We ran r2SCAN+SOC on the (110) surface of orthorhombic LaZn₄ (Cmcm) (21.3 Å film) (remark: doubtful: it includes the strain energy of another functional's geometry) and found that its surface energy is 1.05 J/m2. When the (101̄1) surface of AlB2-type scandium diboride (P6/mmm) (17.1 Å film) is calculated with vdW-DF3-opt2 (remark: doubtful: it includes the strain energy of another functional's geometry), the surface energy is 2.66 J/m2. When the (100) surface of tetragonal RbK₂OsO₄ (I4̄m2) (9.5 Å film) is calculated with DFT-r2SCAN (remark: doubtful: the reference from which the result counts may be unsound), the surface energy is 0.52 J/m2. When the (001) surface of orthorhombic Hf₂CuSi₄ (Cmcm) (9.1 Å film) is calculated with BEEF-vdW (remark: doubtful: it includes the strain energy of another functional's geometry), the surface energy is 1.92 J/m2. We ran DFT-PBEsol on the (101̄0) surface of rhombohedral RbTlI₂ (R3̄m) (5.8 Å film) (remark: doubtful: a label or description may not fit the structure that was computed) and found that its surface energy is 0.16 J/m2. We ran DFT-r2SCAN on the (11-20) surface of Th2N2S (P-3m1) (12.0 Å film) and found that its surface energy is 1.31 J/m2. We ran WC on the (010) surface of orthorhombic Pt₅NiGe₃ (Amm2) (5.8 Å film) (remark: doubtful: it includes the strain energy of another functional's geometry) and found that its surface energy is 1.55 J/m2. When the (100) surface of monoclinic Cu₂InAlS₂Se₂ (C2) (8.3 Å film) is calculated with DFT (LDA) (remark: doubtful: it includes the strain energy of another functional's geometry), the surface energy is 1.04 J/m2.